Calculated properties

- rock-salt calcium sulfide: DFT (r2SCAN) ΔE(VB1–VB2) 0.00 eV
- SrMgAl2Sn in Imm2: DFT (r2SCAN) heat of formation -0.32 eV atom⁻¹
- C16H15NO3 in P-1, triclinic: r²SCAN+rVV10 C 2p orbital occupancy per atom 2.7, mean energy of the filled carbon 2p states measured from the valence band edge -5.49 eV, H 1s orbital occupancy per atom 0.7, mean energy of the filled hydrogen 1s states measured from the valence band edge -5.99 eV, O 2p orbital occupancy per atom 4.3, mean energy of the filled oxygen 2p states measured from the valence band edge -4.96 eV
- Pt3Mn in I4/mmm, tetragonal: DFT (r2SCAN) slope of ln(magnetic moment) vs. ln(volume) 0.42, bulk modulus −V(∂P/∂V) 223 GPa
- PdFeTa2 in P4/mmm, tetragonal: DFT (r2SCAN) density of states at the Fermi level with spin-orbit coupling 0.57 per eV per atom
- Al5Pd2 in C2/c, monoclinic: DFT (r2SCAN) ε2^inter(0.5 eV) 40, ε2^inter(0.75 eV) 31, ε2^inter(1 eV) 34, ε2^inter(1.25 eV) 29, ε2^inter(1.5 eV) 31, ε2^inter(2 eV) 26
- RbPdCr2O8 in P-3: r²SCAN shifted to the HSE06 gap refractive index in the long-wavelength limit 2.34, electronic dielectric constant 5.46, index of refraction at 589 nm 2.78, long-wavelength birefringence 0.222, refractive-index anisotropy at 589 nm 1.430, threshold energy for direct absorption of 1 per micrometer 1.79 eV
- PtRuMnTa in Pmmm, orthorhombic: DFT (r2SCAN) plasma frequency ωp 3.27 eV, RMS Fermi velocity 3.41 ×10⁵ m/s, bulk resistivity × electron mean free path 18.5 ×10⁻¹⁶ Ω m², ωp,min 1.46 eV, maximum Drude plasma frequency 4.18 eV, ρ × λ (best axis) 12.2 ×10⁻¹⁶ Ω m²
- Cr4Cu3AgO12 in Im-3, cubic: hybrid DFT (HSE06) maximum absolute local magnetic moment on Cr (atomic-sphere integration) 2.13 μB, maximum absolute local magnetic moment on O (atomic-sphere integration) 0.23 μB, maximum absolute local magnetic moment on Cu (atomic-sphere integration) 0.15 μB
- AgPdBa2Sb2 in P-6m2, hexagonal: r²SCAN+rVV10 D(EF) 0.24 per eV per atom
- Mo6W3NbTa2 in Immm, orthorhombic: DFT (r2SCAN) calculated electronic band gap Eg with SOC included 0.00 eV
- CaLiRb2Cl5 in Cmc21, orthorhombic: r²SCAN+rVV10 lithium electric field gradient (Vzz) 0.139 ×10²¹ V/m², asymmetry parameter of the electric field gradient at Li 0.45, magnitude of e²qQ/h at the Li site 0.134 MHz, highest zero-field quadrupole resonance frequency of the Li nuclei 0.069 MHz, calcium electric field gradient (Vzz) 1.77 ×10²¹ V/m², asymmetry parameter of the electric field gradient at Ca 0.87
- BaRhCu2 in R3m: DFT (r2SCAN) shear modulus 24.0 GPa, Young modulus 64.5 GPa, Poisson's ratio σ 0.34, calculated density 7.00 g/cm^3, bulk modulus −V(∂P/∂V) 66.1 GPa, AU 6.2
- Zn4Se3S in P-43m: r²SCAN shifted to the HSE06 gap direct-transition absorption coefficient α(589 nm) 0.00 per μm, ideal solar cell efficiency for a 0.5 μm thick absorber with direct absorption only 10.1 %
- RhLa2CaBa in P4/mmm, tetragonal: DFT (r2SCAN) barium electric field gradient (Vzz) 1.38 ×10²¹ V/m², asymmetry parameter of the electric field gradient at Ba 0.00, magnitude of e²qQ/h at the Ba site 7.90 MHz, highest zero-field quadrupole resonance frequency of the Ba nuclei 3.95 MHz, calcium electric field gradient (Vzz) -6.31 ×10²¹ V/m², asymmetry parameter of the electric field gradient at Ca 0.00
- NbCeRa2O6 in C2/m, monoclinic: hybrid DFT (HSE06) calculated minimum direct band gap 1.97 eV